Calculated properties

Task: estimate the DFT (r2SCAN) result for a Ga atom (bonded to 5 O; 3.21 Å from the defect) at an O vacancy (charge +2; the missing O was bonded to 4 Ga; nearest metals Ga at 1.9 Å, Ga at 2.1 Å, Ga at 2.4 Å, Ga at 2.6 Å and Ga at 3.1 Å) in amorphous Ga2O3 (remark: not checked against measurements; a learned potential made the glass; without the cell's charged background, about 0.2 eV higher per unit of positive charge; with the core hole its sign may differ).
Answer: initial-state Ga 1s core-level binding energy shift relative to the Ga average in the defect-free film 0.22 eV and change in the atom's initial-state Ga 1s binding energy on introducing the defect 0.21 eV

Q: What does DFT (r2SCAN) give for a Ga atom (neighbours O at 1.82, 1.85 and 1.88 Å; H at 1.62 Å; nearest metal Zn at 2.96 Å; 1.62 Å from the defect) at an O vacancy holding two H (charge +2; as one H on metal and a hydroxyl; the missing O was bonded to 2 In, 1 Ga and 1 Zn; nearest metals Zn at 2.0 Å, Ga at 2.1 Å, In at 2.6 Å, In at 2.7 Å and Ga at 3.3 Å) in low-density amorphous InGaZnO4 (4.75 g/cm³) (remark: not checked against measurements; a learned potential made the glass; without the cell's charged background, about 0.2 eV higher per unit of positive charge; with the core hole its sign may differ)?
A: The initial-state Ga 1s core-level binding energy shift relative to the Ga average in the defect-free film is 0.45 eV and the change in the atom's initial-state Ga 1s binding energy on introducing the defect is 0.39 eV.